Simulation summary

| formula | space group | case | functional | remark | mean distance from the doped site to its 6 nearest neighbours [Å] |
|---|---|---|---|---|---|
| ZrV2O7 | Pa-3 | Re substituting for Zr, 1 in 4 | r2SCAN meta-GGA | doubtful | 1.909 |
| Ba2FeTaO6 | Fm-3m, #225 | Ni-on-Fe substitution, 1 in 4 | r2SCAN meta-GGA | not the ground state; doubtful: the k-mesh, or the interpolation on it, may be too coarse | 2.046 |